DFT results

When a pair of neutral Cl and Ga atoms in vacuum (lowest-energy electronic solution found, head-on encounter, energy as ECM) is calculated with scalar-relativistic Hartree-Fock (remark: not checked against measurements), the distance of closest approach at 1000 eV is 0.506 Å and the distance of closest approach at 3000 eV is 0.3347 Å.

When an isolated pair of neutral O and As atoms (lowest electronic state found, head-on collision, by centre-of-mass energy) is calculated with scalar-relativistic ωB97M-V (remark: not checked against measurements), the distance of closest approach at 1 eV is 1.274 Å, the distance of closest approach at 3 eV is 1.238 Å, the distance of closest approach at 10 eV is 1.150 Å, the distance of closest approach at 30 eV is 1.016 Å, the distance of closest approach at 100 eV is 0.818 Å and the distance of closest approach at 300 eV is 0.603 Å.

We ran scalar-relativistic Hartree-Fock on an isolated system of two neutral zirconium atoms (lowest-energy electronic solution found, head-on encounter, energy as ECM) (remark: not checked against measurements) and found that its distance of closest approach at 3 eV is 1.926 Å, its distance of closest approach at 10 eV is 1.674 Å, its distance of closest approach at 30 eV is 1.436 Å, its distance of closest approach at 100 eV is 1.161 Å, its distance of closest approach at 300 eV is 0.912 Å and its distance of closest approach at 1000 eV is 0.653 Å.

When a pair of neutral P and Ni atoms in vacuum (lowest-energy electronic solution found, head-on encounter, energy as ECM) is calculated with scalar-relativistic MP2 (remark: not checked against measurements), the distance of closest approach at 30 eV is 1.100 Å, the distance of closest approach at 100 eV is 0.874 Å, the distance of closest approach at 300 eV is 0.681 Å, the distance of closest approach at 1000 eV is 0.4659 Å and the distance of closest approach at 3000 eV is 0.3117 Å.

When an isolated pair of neutral Zn and I atoms (lowest electronic state found, head-on collision, by centre-of-mass energy) is calculated with scalar-relativistic ωB97M-V (remark: not checked against measurements), the distance of closest approach at 1 eV is 1.972 Å, the distance of closest approach at 3 eV is 1.852 Å, the distance of closest approach at 10 eV is 1.640 Å, the distance of closest approach at 30 eV is 1.396 Å, the distance of closest approach at 100 eV is 1.117 Å and the distance of closest approach at 300 eV is 0.885 Å.

We ran scalar-relativistic CCSD(T) on an isolated pair of neutral Ca and Cr atoms (lowest electronic state found, head-on collision, by centre-of-mass energy) (remark: not checked against measurements) and found that its distance of closest approach at 1 eV is 2.238 Å, its distance of closest approach at 3 eV is 1.947 Å, its distance of closest approach at 10 eV is 1.482 Å, its distance of closest approach at 30 eV is 1.206 Å, its distance of closest approach at 100 eV is 0.924 Å and its distance of closest approach at 300 eV is 0.699 Å.

When a pair of neutral Be and Sr atoms in vacuum (lowest-energy electronic solution found, head-on encounter, energy as ECM) is calculated with scalar-relativistic MP2 (remark: not checked against measurements; less sure, as one determinant describes the pair poorly), the distance of closest approach at 1 eV is 2.618 Å, the distance of closest approach at 3 eV is 2.057 Å and the distance of closest approach at 10 eV is 1.443 Å.

We ran scalar-relativistic PBE0 on a pair of neutral Cu and Mo atoms in vacuum (lowest-energy electronic solution found, head-on encounter, energy as ECM) (remark: not checked against measurements) and found that its distance of closest approach at 1000 eV is 0.605 Å and its distance of closest approach at 3000 eV is 0.4282 Å.

We ran scalar-relativistic ωB97M-V on a pair of neutral Ti and Os atoms in vacuum (lowest-energy electronic solution found, head-on encounter, energy as ECM) (remark: not checked against measurements) and found that its distance of closest approach at 300 eV is 0.841 Å, its distance of closest approach at 1000 eV is 0.628 Å and its distance of closest approach at 3000 eV is 0.4497 Å.

When an isolated pair of neutral Co and Ru atoms (lowest electronic state found, head-on collision, by centre-of-mass energy) is calculated with scalar-relativistic LDA (remark: not checked against measurements), the distance of closest approach at 1 eV is 1.525 Å, the distance of closest approach at 3 eV is 1.475 Å, the distance of closest approach at 10 eV is 1.364 Å, the distance of closest approach at 30 eV is 1.210 Å, the distance of closest approach at 100 eV is 1.001 Å and the distance of closest approach at 300 eV is 0.800 Å.

We ran scalar-relativistic CCSD(T) on a pair of neutral Ba and Au atoms in vacuum (lowest-energy electronic solution found, head-on encounter, energy as ECM) (remark: not checked against measurements) and found that its distance of closest approach at 1000 eV is 0.782 Å and its distance of closest approach at 3000 eV is 0.575 Å.

We ran scalar-relativistic Hartree-Fock on a pair of neutral Ag and Ir atoms in vacuum (lowest-energy electronic solution found, head-on encounter, energy as ECM) (remark: not checked against measurements) and found that its distance of closest approach at 300 eV is 0.977 Å, its distance of closest approach at 1000 eV is 0.741 Å and its distance of closest approach at 3000 eV is 0.545 Å.

We ran scalar-relativistic MP2 on a pair of neutral F and Ti atoms in vacuum (lowest-energy electronic solution found, head-on encounter, energy as ECM) (remark: not checked against measurements) and found that its distance of closest approach at 1000 eV is 0.3797 Å and its distance of closest approach at 3000 eV is 0.2338 Å.

When a pair of neutral Ru and Au atoms in vacuum (lowest-energy electronic solution found, head-on encounter, energy as ECM) is calculated with scalar-relativistic PBE0 (remark: not checked against measurements), the distance of closest approach at 1 eV is 1.987 Å, the distance of closest approach at 3 eV is 1.891 Å, the distance of closest approach at 10 eV is 1.702 Å, the distance of closest approach at 30 eV is 1.473 Å, the distance of closest approach at 100 eV is 1.206 Å and the distance of closest approach at 300 eV is 0.971 Å.

We ran scalar-relativistic CCSD(T) on an isolated pair of neutral He and Cs atoms (lowest electronic state found, head-on collision, by centre-of-mass energy) (remark: not checked against measurements) and found that its distance of closest approach at 1000 eV is 0.2943 Å.

We ran scalar-relativistic CCSD(T) on a pair of neutral Sb and Xe atoms in vacuum (lowest-energy electronic solution found, head-on encounter, energy as ECM) (remark: not checked against measurements) and found that its distance of closest approach at 1 eV is 2.945 Å, its distance of closest approach at 3 eV is 2.405 Å, its distance of closest approach at 10 eV is 1.992 Å, its distance of closest approach at 30 eV is 1.662 Å, its distance of closest approach at 100 eV is 1.308 Å and its distance of closest approach at 300 eV is 1.022 Å.

We ran scalar-relativistic Hartree-Fock on an isolated pair of neutral Cr and W atoms (lowest electronic state found, head-on collision, by centre-of-mass energy) (remark: not checked against measurements; lacks spin-orbit coupling, which matters here) and found that its distance of closest approach at 3 eV is 1.948 Å, its distance of closest approach at 10 eV is 1.583 Å, its distance of closest approach at 30 eV is 1.306 Å and its distance of closest approach at 100 eV is 1.051 Å.

When a pair of neutral V and Cr atoms in vacuum (lowest-energy electronic solution found, head-on encounter, energy as ECM) is calculated with scalar-relativistic ωB97M-V (remark: not checked against measurements), the distance of closest approach at 1 eV is 1.544 Å, the distance of closest approach at 3 eV is 1.401 Å, the distance of closest approach at 10 eV is 1.241 Å, the distance of closest approach at 30 eV is 1.080 Å, the distance of closest approach at 100 eV is 0.873 Å and the distance of closest approach at 300 eV is 0.688 Å.

We ran scalar-relativistic r²SCAN on a pair of neutral Be and Hf atoms in vacuum (lowest-energy electronic solution found, head-on encounter, energy as ECM) (remark: not checked against measurements) and found that its distance of closest approach at 300 eV is 0.574 Å, its distance of closest approach at 1000 eV is 0.3829 Å and its distance of closest approach at 3000 eV is 0.2451 Å.

We ran scalar-relativistic CCSD(T) on a pair of neutral Kr and Mo atoms in vacuum (lowest-energy electronic solution found, head-on encounter, energy as ECM) (remark: not checked against measurements; less sure, as one determinant describes the pair poorly) and found that its distance of closest approach at 3 eV is 2.112 Å.

When a pair of neutral Te and Cs atoms in vacuum (lowest-energy electronic solution found, head-on encounter, energy as ECM) is calculated with scalar-relativistic r²SCAN (remark: not checked against measurements), the distance of closest approach at 1000 eV is 0.750 Å and the distance of closest approach at 3000 eV is 0.537 Å.

When a pair of neutral Ca and Re atoms in vacuum (lowest-energy electronic solution found, head-on encounter, energy as ECM) is calculated with scalar-relativistic CCSD(T) (remark: not checked against measurements), the distance of closest approach at 300 eV is 0.846 Å.

We ran scalar-relativistic CCSD(T) on a pair of neutral Mg and K atoms in vacuum (lowest-energy electronic solution found, head-on encounter, energy as ECM) (remark: not checked against measurements) and found that its distance of closest approach at 1 eV is 2.628 Å, its distance of closest approach at 3 eV is 2.139 Å, its distance of closest approach at 10 eV is 1.598 Å, its distance of closest approach at 30 eV is 1.254 Å, its distance of closest approach at 100 eV is 0.905 Å and its distance of closest approach at 300 eV is 0.626 Å.

When a pair of neutral Mo and Cs atoms in vacuum (lowest-energy electronic solution found, head-on encounter, energy as ECM) is calculated with scalar-relativistic LDA (remark: not checked against measurements), the distance of closest approach at 1000 eV is 0.712 Å and the distance of closest approach at 3000 eV is 0.512 Å.